First-principles data

| Crystal | Space group | Method | Remark | Calculated E_gap [eV] |
|---|---|---|---|---|
| BaAgInBi2 | I-4m2 | HSE06 | - | 0.00 |
| LiZrNiGa | F-43m | HSE06 | - | 1.14 |
| Na3TiF8 | Cmcm | r2SCAN | - | 2.43 |
| YRu2Al2B | P4/mmm | r2SCAN | - | 0.00 |
| Ho4N2S3 | C2/m | HSE06 | 4f levels left out | 2.30 |
| Ca4InGeN2 | Amm2 | r2SCAN | - | 0.00 |
| C12H15Cl2CoN4O | P-1 | HSE06 | - | 4.05 |
| Tl2Ga2Te3 | C2/m | r2SCAN+rVV10 | - | 0.00 |